Calculated properties

[HSE06] Ca3Pd2Ga3Ge in P31m, neutral Ga vacancy, 27-atom cell: electronic DOS in a window of about ±0.4 eV centered on the Fermi energy = 0.323 states/eV per atom
[PET-OMat-S (machine-learned potential)] Co2SnGe in P21/c, (001) surface, 13.4 Å film: γ_surf = 1.74 J m⁻²
[r2SCAN] Mg3N2 in P63/mmc, hexagonal, C_{N} (5-fold site), 1 in 28: substitution energy E_sub = 4.57 eV
[r2SCAN] TiNbWN3 in P-6, hexagonal, V_{N}^{0}, 36-atom cell: electronic DOS in a window of about ±0.4 eV centered on the Fermi energy = 0.192 states/eV per atom
[HSE06] V3W3Cr2 in Immm, orthorhombic, (010) facet, 8.5 Å film: theoretical band gap = 0.00 eV
[PET-OMat-S (machine-learned potential)] Fe2Co5NiPd4 in Cm, monoclinic: Hill shear modulus = 66.61 GPa, isotropic Young's modulus in the Voigt–Reuss–Hill (VRH) scheme = 173.0 GPa, maximum zone-centre vibrational frequency of the computational cell = 242.5 1/cm, mixing energy relative to Fe2Co5Ni5 and Fe2Co5Pd5 in the C2/m structure = 7.485 meV atom⁻¹, Poisson's ratio (Voigt–Reuss–Hill average) = 0.299, aggregate compressional wave velocity V_P = 4.889 km/s
[SCAN+rVV10] Rh3Al4 in R-3m, rhombohedral, (0001) facet, 6.7 Å film (remark: doubtful: it includes the strain energy of another functional's geometry): γ_surf = 1.87 J m⁻²
[HSE06] CaCu2P2 in I4/mmm, tetragonal, As_{P}, 1 in 18: electronic DOS in a window of about ±0.4 eV centered on the Fermi energy = 0.156 states/eV per atom